Simulation summary

formula & space group & system & method & remark & result \\
\hline
zinc-blende SiGe & F-43m & P on Si's site next to a vacancy of Si, an ordered alloy, net spin 1 μB at charge 0 and 2 μB at charge -1 & HSE06 + one-dimensional multiphonon theory & the spin is unsure; the same atoms are lower as another defect; from an extrapolated curve; other routes probably dominate; such values missed their lab check badly, and real capture can be far faster & direct multiphonon capture cross-section at 300 K (electron capture at charge 0) 9.4e-22 cm²; direct multiphonon capture cross-section at 450 K (electron capture at charge 0) 5.4e-20 cm²; direct multiphonon capture coefficient at 300 K (electron capture at charge 0) 1.9e-14 cm³/s; activation energy of the capture cross-section near 300 K (electron capture at charge 0) 0.29 eV \\
step CH3CH2I* → CH2CH2I* + H* on COD-precovered Ru(0001) (1.3 COD/nm²) & - & 1.59 nm² cell, cod: 1,5-cyclooctadiene & RPBE//rev-vdW-DF2 & the saddle is mainly another motion than the bond's breaking; a reactant or product has no intact minimum; further bonds break past the saddle & activation barrier from the adsorbed reactant 0.14 eV \\
amorphous gallium zinc oxide with an atomic Ga:Zn ratio of 1:2 & - & O atom (bonded to 1 Ga and 3 Zn at 1.82 to 2.40 Å), pristine structure from quench run 4 & LAK on r²SCAN geometries & such values missed their lab check; a learned potential made the glass & quadrupole coupling C_Q of ¹⁷O 4.11 MHz \\
wurtzite AlN & P63mc & Be on Al's site next to Zn on Al's site, charge +1, spin 3/2, about Cs symmetry, nucleus: N with 1 Be at 1.77 Å, 2 Al at 1.92 Å and 1 Zn at 2.17 Å, 3.11 Å from the atom with the most spin & hybrid DFT (HSE06) & a lower, rearranged state exists; a state with opposed spins is lower; the ground state is unsure & principal ¹⁴N hyperfine value (smallest in size) -3.47 MHz; principal ¹⁴N hyperfine value (middle in size) -4.80 MHz; principal ¹⁴N hyperfine value (largest in size) 25.0 MHz; core-polarization part of the isotropic ¹⁴N hyperfine coupling -10.3 MHz \\
OH-terminated α-cristobalite SiO2(101) with 4.9 single Si-OH groups per nm² & - & band of the symmetric Si-C stretch of CH3 bonded to Si (mixed with the symmetric Si-O stretch of O bonded to two Si; one mode per cell) at the reacting site before the step O-SiMe3* + BCl3 → O-BCl2* + SiMe3Cl (earlier: SiMe3(NMe2) binds at O-H and loses NMe2 as HNMe2), 1.6 nm² surface cell & DFT (PBEsol) & not checked against measurements; less sure, as it couples to atoms that were held; rough, from few k-points & infrared intensity (per cell, summed over both in-plane directions) 9.0 km/mol \\
bare Mo(110) slab & - & N atom (in C2H6NSi; bonded to 2 C and Si) of reacted SiH3(NMe2) (split into C2H6NSi (on Mo) and 3 × H (on Mo)), coverage 0.89 × 10¹⁴ cm⁻² & PBEsol ΔSCF on r²SCAN+rVV10 geometries & not checked against measurements; other products may be lower & core-level N 1s binding-energy shift (relative to N bonded to 2 C and Si in gaseous SiH3(NMe2), after adding the adsorbate-free surface's work function) -1.29 eV \\
bare rutile TiO2(110) & - & ordered monolayer of the phosphonic acid C11H25O3P (R-PO(OH)2 → RPO3H* + H*, R = undecyl, H* on a surface anion), molecules packed at 3.49 per nm², 2 to a cell & r²SCAN+rVV10 on rev-vdW-DF2 geometries & not checked against measurements; sensitive to the slab's thickness; protons moved, so the layer isn't quite the equation's product & reaction energy per molecule (from the uncoated surface and the gas, negative if favourable) -3.45 eV \\
bilayer of a-Al2O3 on top of a-In3GaZn2O8 & - & O atom (bonded to 1 Zn at 1.95 Å and 2 In at 2.07 Å; 5.7 Å from the defect's centre; 6.8 Å into the amorphous In3GaZn2O8 from the interface) at an O vacancy (charge 0; 6.8 Å into the amorphous In3GaZn2O8 from the interface) in a stack & PBEsol ΔSCF on HSE06 geometries & atoms' shifts narrowly missed their lab check; one small model of the interface; includes a wider rearrangement of the stack; atoms move off their sites & core-level O 1s binding-energy shift (relative to the mean line inside the amorphous In3GaZn2O8 without the defect) -1.16 eV; initial-state part of the O 1s shift (relative to the mean line inside the amorphous In3GaZn2O8 without the defect) -1.14 eV; final-state (screening) part of the O 1s shift (relative to the mean line inside the amorphous In3GaZn2O8 without the defect) -0.02 eV \\